When Bi₄Ag₃PdBa₂ [#115] is calculated with r2SCAN meta-GGA, the density of states within about 0.4 eV of the Fermi level is 0.415 states/eV per atom.

We ran HSE06 hybrid DFT on the Hf(Ti) defect (site 2 of 3) in Co₄MoTi₅ [#123] (1 in 20) and found that its density of states within about 0.4 eV of the Fermi level is 0.669 states/eV per atom.

We ran optB88-vdW on the Sb(Te) defect (site 1 of 2) in W₃NbSe₆Te₂ [#156] (1 in 8) and found that its density of states within about 0.4 eV of the Fermi level is 0.365 states/eV per atom.

When the Zr(Ti) defect in Mn₄WTi [#216] (1 in 4) is calculated with AM05, the density of states within about 0.4 eV of the Fermi level is 1.471 states/eV per atom.

When Pd₈Pt [#139] is calculated with HSE06 hybrid DFT, the density of states within about 0.4 eV of the Fermi level is 1.312 states/eV per atom.

When the V(O)× defect (next to 2 Ti) in IrTi₂CaO₈ [#65] (24-atom cell) is calculated with OFR2, the density of states within about 0.4 eV of the Fermi level is 0.414 states/eV per atom.

We ran HSE06 hybrid DFT on Al₈Pt₂Rh₃Co [#8] and found that its density of states within about 0.4 eV of the Fermi level is 0.245 states/eV per atom and its energy of mixing from Co2PtAl4 and Rh2PtAl4 in the R-3m structure is 4.124 meV/atom.

When the V(Mg)× defect (site 2 of 2) in MnTa₃Mg₄N₈ [#166] (32-atom cell) is calculated with r2SCAN+rVV10, the density of states within about 0.4 eV of the Fermi level is 0.179 states/eV per atom, the spin polarisation near the Fermi level is 39.69 %, the net spin moment of the cell is 9.099 μB and the largest spin moment on one atom is 3.940 μB.

When the C(N) defect in TaTi₃N [#221] (1 in 8) is calculated with r2SCAN-L, the density of states within about 0.4 eV of the Fermi level is 0.671 states/eV per atom.

When the V(Al)× defect in AlGa₃N₂As₂ [#6] (32-atom cell) is calculated with r2SCAN meta-GGA, the density of states within about 0.4 eV of the Fermi level is 0.138 states/eV per atom.

We ran GAM on Pb₂SnFe₂V [#38] and found that its density of states within about 0.4 eV of the Fermi level is 0.835 states/eV per atom, its spin polarisation near the Fermi level is -10.83 % and its largest spin moment on one atom is 2.674 μB.

We ran r2SCAN meta-GGA on Al₄Nb [#8] and found that its density of states within about 0.4 eV of the Fermi level is 0.402 states/eV per atom.

When the Ni(Ag)× defect in Al₃AgNi₂ [#156] (24-atom cell) is calculated with DFT-LDA, the density of states within about 0.4 eV of the Fermi level is 0.531 states/eV per atom.

We ran r2SCAN meta-GGA on a neutral Zn vacancy in ScHfRhZn [F-43m] (32-atom cell) and found that its density of states within about 0.4 eV of the Fermi level is 0.616 states/eV per atom.

When the Sn(Al) defect (next to 1 C and 3 N) in Al₈C₃N₄ [#166] (1 in 24) is calculated with AM05, the density of states within about 0.4 eV of the Fermi level is 0.052 states/eV per atom.

When the V(La)× defect in Al₃GaZn₄La₂ [#115] (30-atom cell) is calculated with DFT (PBEsol), the density of states within about 0.4 eV of the Fermi level is 0.366 states/eV per atom.